At the DFT-r2SCAN level, Lu2O3 (R-3c) (at 600 K) shows a lattice thermal conductivity of 7.0 W m⁻¹ K⁻¹, a lattice thermal conductivity κl in the absence of isotopic disorder of 7.0 W m⁻¹ K⁻¹, a polycrystalline lattice thermal conductivity (100 nm grain size) of 4.2 W m⁻¹ K⁻¹, a phonon thermal diffusivity of 2.4 mm²/s, a constant-volume volumetric heat capacity ρc_v of 2.88 MJ/(m³ K) and a heat-capacity-weighted anharmonic linewidth (% of frequency) of 3.9. At the DFT-r2SCAN level, Ba3Ge6O9N4 (P3) (at 600 K) shows a lattice thermal conductivity of 1.1 W m⁻¹ K⁻¹, a lattice thermal conductivity κl in the absence of isotopic disorder of 1.1 W m⁻¹ K⁻¹, a polycrystalline lattice thermal conductivity (100 nm grain size) of 0.98 W m⁻¹ K⁻¹, a phonon thermal diffusivity of 0.44 mm²/s, a constant-volume volumetric heat capacity ρc_v of 2.41 MJ/(m³ K) and a heat-capacity-weighted anharmonic linewidth (% of frequency) of 6.1. At the r2SCAN+rVV10 level, Hg2CdTe3 (Cc) (at 300 K) shows a phonon thermal conductivity along the a axis of 0.53 W m⁻¹ K⁻¹, a lattice thermal conductivity along the b axis of 0.48 W m⁻¹ K⁻¹ and a κL,c of 0.55 W m⁻¹ K⁻¹. At the DFT-r2SCAN level, CuGeSiP3 (Cm) (at 300 K) shows a phonon thermal conductivity along the a axis of 26 W m⁻¹ K⁻¹, a lattice thermal conductivity along the b axis of 34 W m⁻¹ K⁻¹ and a κL,c of 24 W m⁻¹ K⁻¹.